Computed values

| crystal | space group | theory | result |
|---|---|---|---|
| Zr6GaP2 | P-62m | r²SCAN | V_zz(Ga) -5.01 ×10²¹ V/m²; η_Q(Ga) 0.00; unsigned quadrupole coupling constant (QCC) of Ga 20.7 MHz; highest-frequency Ga NQR line 10.4 MHz; V_zz(P) 1.22 ×10²¹ V/m²; η_Q(P) 0.00 |
| PdAu | Pm-3m | r²SCAN | Bader partial charge averaged over Pd sites 0.11 e; Bader partial charge averaged over Au sites -0.11 e |
| RaSr4Cl10 | R-3m, No. 166 | r²SCAN+rVV10 shifted to the HSE06 gap | n_o(589 nm) 1.71; n (E ∥ c, λ = 589 nm) 1.72 |
| Zr5Zn4Si4 | I4/m, No. 87 | r²SCAN | zirconium 4d density of states at the Fermi energy per eV per zirconium atom 0.65; zinc 3d density of states at the Fermi energy per eV per zinc atom 0.009; silicon 3p density of states at the Fermi energy per eV per silicon atom 0.11 |
| Dy4Ni2InGe4 | C2/m, No. 12 | r²SCAN | unsigned quadrupole coupling constant (QCC) of In 154 MHz; highest-frequency In NQR line 25.0 MHz |
| K2TlAuCl6 | P-1, No. 2 | r²SCAN+rVV10 | calculated electronic band gap 0.70 eV |
| Y3Au4Al2 | C2/m, No. 12 | r²SCAN | Bader partial charge averaged over Y sites 1.78 e; Bader partial charge averaged over Au sites -2.03 e; Bader partial charge averaged over Al sites 1.39 e |
| La3Ge | Pnma, No. 62 | r²SCAN | V_zz(Ge) -4.03 ×10²¹ V/m²; η_Q(Ge) 0.82; unsigned quadrupole coupling constant (QCC) of Ge 19.1 MHz; highest-frequency Ge NQR line 3.00 MHz |
| CaMg2Cu9 | P63/mmc, No. 194 | r²SCAN | absorption cross section per particle volume (C_abs/V) for a small sphere immersed in water, 400 to 700 nm 23 μm²/μm³; absorption cross section per particle volume (C_abs/V) for a small sphere immersed in water, 700 to 1350 nm 1.9 μm²/μm³ |
| Mg4RuIrSn2 | P-6m2, No. 187 | r²SCAN | absorption cross section per particle volume (C_abs/V) for a small sphere immersed in water, 400 to 700 nm 21 μm²/μm³; absorption cross section per particle volume (C_abs/V) for a small sphere immersed in water, 700 to 1350 nm 7.3 μm²/μm³ |
| Ca4In5Ga2 | P2/m | r²SCAN | CIELAB lightness L* 85; CIELAB a* 0.00; yellowness (b*) 5; CIE 1976 a,b chroma 5 |
| Y2AsP | P4/mmm, No. 123 | HSE | calculated electronic band gap 0.00 eV |
| Fe2(C2O4)(HPO4)2·2H2O | P-1, No. 2 | r²SCAN+U+rVV10 | energy above the convex hull 31 meV per atom; mass per unit volume 2.70 g/cm^3 |
| LiCuVO4 | Imma, No. 74 | r²SCAN | m_h* along c 2.3 m0; m*_h,a 3.2 m0; hole eff. mass (b direction) 5.3 m0 |
| K2Cu2HgCl6 | C2/m, No. 12 | r²SCAN+rVV10 | energy above the convex hull 53 meV per atom; cohesive energy per atom 2.97 eV/atom; mass per unit volume 3.65 g/cm^3; heat of formation with spin-orbit effects included -1.261 eV/atom |
| Nb2PdAu | P4/mmm, No. 123 | r²SCAN | wavelength at the reflectance minimum 410 nm; reflectivity at the dip wavelength 48 % |